| Crystal | Space group | Theory | Average spin moment per Ru atom including induced moments [μ_B] |
|---|---|---|---|
| Sr₂La₄Mg₂RuO₁₂ | I4/mmm, tetragonal | r2SCAN | 1.98 |